DFT results

Formula; Space group; Case; Functional; Remark; Result
orthorhombic KCd2F5; Immm; -; r²SCAN; -; "cell length a 3.486 Å; lattice parameter b 5.692 Å; c-axis length 11.85 Å; mass density 5.070 g/cc; average nearest-neighbor distance ⟨dNN⟩ 2.324 Å"
K2NiF4-type Sr2SnO4; I4/mmm; -3% strain along [110], no Poisson relaxation; HSE06+BSE; -; n(589 nm) with excitonic effects 2.011
orthorhombic CrIr3Ru2; Amm2; -; GGA-PBEsol; -; density of states within about 0.2 eV of the Fermi energy 0.754 states/eV per atom
Ni5AgP; P4/mmm; -; PET-OMat-S (machine-learned potential); -; ΔHf -0.1 eV atom⁻¹
tetragonal CaAg2S4; I41/a; -; GGA-PBEsol; -; ΔHf -0.5 eV atom⁻¹
cubic V6AlSn; Pm-3; -; HSE; -; "spin polarisation in the vicinity of the Fermi level -45.65 %; maximum site-projected spin moment 0.377 Bohr magnetons"
tetragonal AgCuIn2Te4; I-42m; -; PET-OMat-S+D3(BJ) (machine-learned potential); -; "second-order elastic constant C44 21.97 GPa; Voigt-Reuss-Hill Poisson ratio ν_VRH 0.353; longitudinal sound speed in the polycrystalline material 3.306 km/s; transverse acoustic velocity vT in polycrystalline form 1.574 km/s; Debye temperature derived from elastic moduli 166.8 K"
monoclinic AgBi3O6; P2/m; keeping the CuBi3O6 lattice; r²SCAN; -; "average nearest-neighbor distance ⟨dNN⟩ 2.127 Å; mean distance d_avg of the 4 nearest atoms from the Ag site 1.986 Å"
ZnInGeAs3; Cm; +1.5% biaxial strain in the (001) plane; GGA-PBEsol; -; theoretical bandgap 0.0 eV
Ti2GeAs3; P-4m2; -; r²SCAN; -; density of states within about 0.2 eV of the Fermi energy 0.332 states/eV per atom
tetragonal Ti4C5; I4/m; keeping the Ti4N5 lattice; N12; -; density of states within about 0.2 eV of the Fermi energy 0.359 states/eV per atom
Sn5SSe5Te4; P3m1; +2% biaxial strain in the (0001) plane; r2SCAN+D3(BJ); -; "cell length a 3.996 Å; c-axis length 31.28 Å; mass density 5.876 g/cc; average nearest-neighbor distance ⟨dNN⟩ 2.805 Å; d_min(Te–first shell) 2.907 Å; distance from tellurium to the furthest atom in its first coordination sphere 2.924 Å"
CaV2O4; Fd-3m; -; r2SCAN+SOC; -; magnetization M 0.6 Bohr magnetons per atom
hexagonal HfPdP; P-62m; keeping the HfPdAs lattice; TM; -; theoretical bandgap 0.0 eV
Sb6TeSe3; Pm; +3.6% biaxial strain in the (100) plane; WC; -; density of states within about 0.2 eV of the Fermi energy 0.399 states/eV per atom
orthorhombic PbCl2F3I; Cmce; P = 0.5 GPa; rVV10; -; density of states within about 0.4 eV of the Fermi energy 0.411 states/eV per atom
monoclinic Fe3Ir8; C2/m; shear strain of +1.12% between the [001] and [010] directions; r²SCAN; doubtful; "elastic strain energy 1.052 meV atom⁻¹; shear stress 2.195 GPa"
monoclinic Zn3SnPb2As3Sb3; Cm; -; optB88-vdW; doubtful: it includes the strain energy of another functional's geometry; ΔHf 0.0 eV atom⁻¹
orthorhombic Al5Sb3Te3; Pmm2; +1.5% isotropic strain within the (001) plane; r²SCAN; -; "elastic strain energy 3.036 meV atom⁻¹; half-trace of the in-plane stress tensor (compression negative) 1.021 GPa"
tetragonal RhPtAg2Al4; P4mm; -; GGA-PBEsol; -; volume 15 Å³ per atom
rhombohedral ScIn2Se4; R-3m; -; rev-vdW-DF2; -; density of states within about 0.2 eV of the Fermi energy 0.526 states/eV per atom
monoclinic FeNb2TeS5; Cm; -; optB88-vdW; -; magnetization M 0.2 Bohr magnetons per atom
MgRuCo2C; P4/mmm; -; GGA-PBEsol; without LO-TO splitting; highest phonon wavenumber at q = 0 (without LO–TO splitting) 612 cm-1
tetragonal InSe; I4/mmm; -1% isotropic strain within the (110) plane; GGA-PBEsol; -; "density of states within about 0.2 eV of the Fermi energy 0.153 states/eV per atom; Fermi-surface average of vF 5.227 10⁵ m/s; elastic strain energy 2.294 meV atom⁻¹; half-trace of the in-plane stress tensor (compression negative) -1.545 GPa"